{"compound": "bare Ru(0001) slab", "system": "reaction MoO2(acac)2 → C10H13MoO6* + H* (by C-H scission; MoO2(acac)2 = bis(acetylacetonato)dioxomolybdenum), 1.57 nm² cell, gas at 10 Pa", "method": "transition-state theory on optB88-vdW//r2SCAN+rVV10", "remark": "r2SCAN+rVV10 missed its lab check on sticking probabilities; a bond of the adsorbed molecule is much longer than in the gas; a structure isn't fully relaxed", "activation energy of the reaction from the adsorbed state, from the local Arrhenius slope at 250 °C [eV]": 0.13, "log10 of the rate constant from the adsorbed state in s⁻¹ at 250 °C": 12.4}
{"compound": "a-Al2O3 with an OH site density of 7.2 sites/nm²", "system": "reaction O-H* + WOCl4 → O-WOCl3* + HCl at a full inhibitor layer of (dimethylamino)trimethylsilane (bound by SiMe3(NMe2) + H* → SiC3H9* + C2H7N; 2.7 per nm²), less one molecule per cell,, 1.11 nm² cell, gas at 10 Pa", "method": "transition-state theory on r2SCAN+rVV10", "remark": "not checked against measurements; one patch of a glass that a learned potential made; the slab has a lower form; with estimated vibrations", "activation energy of the reaction from the adsorbed state, from the local Arrhenius slope at 400 °C [eV]": 0.55, "log10 of the forward prefactor in s⁻¹ at 400 °C, with the adsorbed state as the initial state": 13.2, "log10 of the rate constant from the adsorbed state in s⁻¹ at 400 °C": 9.1, "lg(k_rev/s⁻¹), T = 400 °C": 7.6, "log10 of the reaction probability at 400 °C": 0.0}
{"compound": "(2×1)-reconstructed Si(100) with each dimer capped by one NH2 and one H (NH2 groups all on the same side of the row)", "system": "reaction [C4H9S]* + MoO2Cl2 → Cl* + [C4H9S]MoO2Cl at a full inhibitor layer of butanethiol (bound by BuSH + NH2* → C4H9S* + NH3; 3.4 per nm²), 1.18 nm² cell, gas at 10 Pa", "method": "transition-state theory on optB88-vdW//r2SCAN+rVV10", "remark": "not checked against measurements; an unconfirmed saddle; with estimated vibrations", "activation energy of the reaction from the adsorbed state, from the local Arrhenius slope at 400 °C [eV]": 1.16, "log10 of the rate constant from the adsorbed state in s⁻¹ at 400 °C": 1.6, "lg(k_rev/s⁻¹), T = 400 °C": 2.6, "log10 of the reaction probability at 400 °C": -12.0}
{"compound": "bare Cu(111) slab", "system": "reaction Ru(EtCp)2 → C14H17Ru* + H* (by C-H scission; Ru(EtCp)2 = bis(ethylcyclopentadienyl)ruthenium) at a full inhibitor layer of butylsilane (bound by SiH3(nBu) → SiC4H11* + ½ H2; 6.1 per nm²), less one molecule per cell,, 1.48 nm² cell, gas at 10 Pa", "method": "transition-state theory on optB88-vdW//r2SCAN+rVV10", "remark": "not checked against measurements; an unconfirmed saddle; with estimated vibrations", "activation energy of the reaction from the adsorbed state, from the local Arrhenius slope at 250 °C [eV]": 2.85, "log10 of the rate constant from the adsorbed state in s⁻¹ at 250 °C": -13.5, "log10 of the reaction probability at 250 °C": -22.1}
{"compound": "bare TiN(100) surface", "system": "reaction [C4H9S]* + InMe3 → Me* + [C4H9S]InMe2 (InMe3 = trimethylindium) at a full inhibitor layer of butanethiol (bound by BuSH → C4H9S* + ½ H2; 5.6 per nm²), 1.78 nm² cell, gas at 10 Pa", "method": "transition-state theory on rev-vdW-DF2//r2SCAN+rVV10", "remark": "not checked against measurements; from a constrained structure, not a true saddle; its electronic state is in doubt; the constraint may raise the top; the reference layer relaxed to a lower form; with estimated vibrations", "activation energy of the reaction from the adsorbed state, from the local Arrhenius slope at 250 °C [eV]": 2.18, "log10 of the rate constant from the adsorbed state in s⁻¹ at 250 °C": -9.8}
{"compound": "a-SiO2 with an OH site density of 4.1 sites/nm²", "system": "reaction [C8H17O3P]H* + Hf(NMe2)4 → [C8H17O3P]Hf(NMe2)3* + HNMe2 (Hf(NMe2)4 = tetrakis(dimethylamido)hafnium) at a full inhibitor layer of octylphosphonic acid (bound by OctPO3H2 + OH* → PC8H18O3* + H2O; 4.1 per nm²), less one molecule per cell,, 1.45 nm² cell, gas at 10 Pa", "method": "transition-state theory on ωB97M-V//r2SCAN+rVV10", "remark": "not checked against measurements; a higher saddle may lie on the way; an unconfirmed saddle; one patch of a glass that a learned potential made; the reference layer relaxed to a lower form; the slab has a lower form; with estimated vibrations", "activation energy of the reaction from the adsorbed state, from the local Arrhenius slope at 250 °C [eV]": 0.30, "log10 of the rate constant from the adsorbed state in s⁻¹ at 250 °C": 9.4, "lg(k_rev/s⁻¹), T = 250 °C": 0.7, "log10 of the reaction probability at 250 °C": -1.5}
{"compound": "bare W(110) slab", "system": "reaction C4H10N* + H2O → BuNH2 + OH* at a full inhibitor layer of butylamine (bound by BuNH2 → C4H10N* + ½ H2; 6.1 per nm²), 1.48 nm² cell, gas at 10 Pa", "method": "transition-state theory on r2SCAN+rVV10", "remark": "this method missed its lab check on layers' densities and losses", "activation energy of the reaction from the adsorbed state, from the local Arrhenius slope at 250 °C [eV]": 0.56, "log10 of the forward prefactor in s⁻¹ at 250 °C, with the adsorbed state as the initial state": 9.7, "log10 of the rate constant from the adsorbed state in s⁻¹ at 250 °C": 4.3, "log10 of the reaction probability at 250 °C": -8.4}
{"compound": "amorphous HfO2 with 6.7 OH per nm²", "system": "reaction O-H* + ZrCp(NMe2)3 → O-Zr(C5H5)(NMe2)2* + HNMe2 (ZrCp(NMe2)3 = (cyclopentadienyl)tris(dimethylamido)zirconium) at a full inhibitor layer of (dimethylamino)trimethylsilane (bound by SiMe3(NMe2) + H* → SiC3H9* + C2H7N; 2.5 per nm²), 1.19 nm² cell, gas at 10 Pa", "method": "transition-state theory on r2SCAN+rVV10", "remark": "not checked against measurements; a surface atom is drawn up, over an unknown barrier; an unconfirmed saddle; one patch of a glass that a learned potential made; with estimated vibrations", "activation energy of the reaction from the adsorbed state, from the local Arrhenius slope at 250 °C [eV]": 2.05, "log10 of the forward prefactor in s⁻¹ at 250 °C, with the adsorbed state as the initial state": 9.7, "log10 of the rate constant from the adsorbed state in s⁻¹ at 250 °C": -10.0, "lg(k_rev/s⁻¹), T = 250 °C": 4.7, "log10 of the reaction probability at 250 °C": -22.6}
{"compound": "hydroxylated hexagonal La2O3(0001), with 10.0 OH per nm²", "system": "reaction [C4H9S]* + MoCl5 → Cl* + [C4H9S]MoCl4 at a full inhibitor layer of butanethiol (bound by BuSH + OH* → C4H9S* + H2O; 5.8 per nm²), 1.20 nm² cell, gas at 10 Pa", "method": "transition-state theory on optB88-vdW//r2SCAN+rVV10", "remark": "not checked against measurements; a higher saddle may lie on the way; an unconfirmed saddle; the slab has a lower form; the surface has many forms, and lower ones may exist; with estimated vibrations", "activation energy of the reaction from the adsorbed state, from the local Arrhenius slope at 400 °C [eV]": 3.33, "log10 of the rate constant from the adsorbed state in s⁻¹ at 400 °C": -13.5, "log10 of the reaction probability at 400 °C": -26.2}
{"compound": "hydroxylated monoclinic ZrO2(-111), with 4.5 bridging OH per nm², carrying the product of O-H* + Ru(dmpd)2 → O-Ru(dmpd)* + Hdmpd", "system": "reaction Ru(dmpd)* + H2 → RuH(dmpd)* + H* (with that H on an atom that held the fragment), 1.33 nm² cell, gas at 10 Pa", "method": "transition-state theory on optB88-vdW//r2SCAN+rVV10", "remark": "not checked against measurements; includes a rearrangement of the surface; the precursor's own reaction is doubtful", "activation energy of the reaction from the adsorbed state, from the local Arrhenius slope at 250 °C [eV]": 0.74, "log10 of the rate constant from the adsorbed state in s⁻¹ at 250 °C": 6.6, "log10(r_fwd / s⁻¹) per site at 250 °C, reverse reaction neglected": -2.3}
{"compound": "Ge(100)-(2×1):H with one H per dimer atom", "system": "reaction Ge-H* + SiCl4 → Ge-Cl* + SiHCl3, 1.28 nm² cell, gas at 10 Pa", "method": "transition-state theory on ωB97M-V//r2SCAN+rVV10", "remark": "r2SCAN+rVV10 missed its lab check on sticking probabilities", "activation energy of the reaction from the adsorbed state, from the local Arrhenius slope at 250 °C [eV]": 1.68, "log10 of the rate constant from the adsorbed state in s⁻¹ at 250 °C": -4.1, "lg(k_rev/s⁻¹), T = 250 °C": -2.7, "log10 of the reaction probability at 250 °C": -16.5}
{"compound": "amorphous Si3N4 with 4.3 × 10¹⁴ F/cm² and 4.3 × 10¹⁴ NH/cm²", "system": "reaction N-H* + Hf(OtBu)4 → N-Hf(OtBu)3* + tBuOH (Hf(OtBu)4 = tetrakis(tert-butoxo)hafnium), 1.16 nm² cell, gas at 10 Pa", "method": "transition-state theory on optB88-vdW//r2SCAN+rVV10", "remark": "r2SCAN+rVV10 missed its lab check on sticking probabilities; crowded by its periodic images; its edge-sharing tetrahedra may be unusually reactive; one patch of a glass that a learned potential made; the slab has a lower form", "activation energy of the reaction from the adsorbed state, from the local Arrhenius slope at 250 °C [eV]": 0.63, "log10 of the rate constant from the adsorbed state in s⁻¹ at 250 °C": 5.2, "lg(k_rev/s⁻¹), T = 250 °C": 6.0, "log10 of the reaction probability at 250 °C": -1.0}